DFT results

crystal	space group	case	method	result
Fe2CoGe	F-43m	(110) surface, slab: large	r2SCAN	H adsorption energy (r2SCAN) -0.79 eV; S adsorption energy (r2SCAN) -2.40 eV; E_ads(H) − E_ads(S) (r2SCAN) 1.61 eV
Ba8 Ca2 F23 Li6 N1	I4/mmm, #139	-	r2SCAN	G 40 GPa; elastic modulus 101 GPa
Na2ZnSiSe4	I-42m	-	r2SCAN	E_f -0.94 eV/atom
C5 Ti2 W1 Zr2	C2/m, #12	-	r2SCAN	net magnetic moment μ 0.00 μ_B/atom
(130)-oriented Pt5 Si1 Ti1 surface	Cmcm, #63	-	RPBE	CO adsorption energy (RPBE) -1.32 eV
(212)-oriented Ni2 Sn1 Zr2 surface	P4_2/mnm, #136	spin polarisation off	r2SCAN	γ_surf 1.77 J/m^2
Ac2 Ba1 Ge1 S3 Th1	P4/mmm, #123	-	r2SCAN	surface energy of the most stable facet and termination 0.37 J/m^2; work function of the most stable termination of the lowest-energy surface 1.33 eV
Hf1 O4 Pb2	P4_2/mbc, #135	-	HSE06	computed band-gap energy 3.22 eV